{"compound": "In2Ti2O7", "space_group": "C2/m", "method": "HSE", "remark": "without LO-TO splitting", "highest zone-center phonon [cm-1]": 893}
{"compound": "KNaTl2Br4", "space_group": "No. 10", "method": "r²SCAN", "remark": "without LO-TO splitting", "highest zone-center phonon [cm-1]": 143}
{"compound": "TaW5", "space_group": "No. 65", "system": "at 6 GPa", "method": "GGA-PBEsol", "remark": "without LO-TO splitting", "highest zone-center phonon [cm-1]": 228}
{"compound": "HfTaGaC", "space_group": "No. 164", "system": "(11-20) plane strained biaxially by +0.5%", "method": "r²SCAN", "remark": "without LO-TO splitting", "highest zone-center phonon [cm-1]": 642}
{"compound": "Cd3Hg3Se2Te4", "space_group": "No. 8", "system": "under uniaxial strain of +1.2% in the [010] direction", "method": "Stillinger-Weber (force field)", "remark": "without LO-TO splitting", "highest zone-center phonon [cm-1]": 234}
{"compound": "Si4GeSn3", "space_group": "No. 25", "system": "at 0.5 GPa", "method": "GGA-PBEsol", "remark": "without LO-TO splitting", "highest zone-center phonon [cm-1]": 430}
{"compound": "Sr2SSe", "space_group": "R-3m", "method": "r²SCAN", "remark": "without LO-TO splitting", "highest zone-center phonon [cm-1]": 212}
{"compound": "InGa2AlSb2As2", "space_group": "No. 8", "method": "PBE0+SOC", "remark": "without LO-TO splitting", "highest zone-center phonon [cm-1]": 341}
{"compound": "Ge4SnC3", "space_group": "No. 156", "method": "GGA-PBEsol", "remark": "without LO-TO splitting", "highest zone-center phonon [cm-1]": 826}
{"compound": "ZrAuAl", "space_group": "P-6m2", "method": "GAM", "remark": "without LO-TO splitting", "highest zone-center phonon [cm-1]": 332}
{"compound": "Mg2Cd2Hg2TeS5", "space_group": "No. 5", "method": "GGA-PBEsol", "remark": "without LO-TO splitting", "highest zone-center phonon [cm-1]": 335}
{"compound": "Cd2Pb2SeS3", "space_group": "No. 5", "method": "LDA", "remark": "without LO-TO splitting", "highest zone-center phonon [cm-1]": 244}
{"compound": "Ga2Al2P3Sb", "space_group": "R3m", "method": "GGA-PBEsol", "remark": "without LO-TO splitting", "highest zone-center phonon [cm-1]": 439}
{"compound": "Au2Al2SeTe3", "space_group": "No. 156", "method": "rVV10", "remark": "without LO-TO splitting", "highest zone-center phonon [cm-1]": 378}
{"compound": "delafossite YCuO2", "space_group": "R-3m", "method": "r2SCAN+D3(BJ)-ATM", "remark": "without LO-TO splitting", "highest zone-center phonon [cm-1]": 685}
{"compound": "Cd2AgInS4", "space_group": "No. 8", "method": "PET-OMAD-S (machine-learned potential)", "remark": "without LO-TO splitting", "highest zone-center phonon [cm-1]": 317}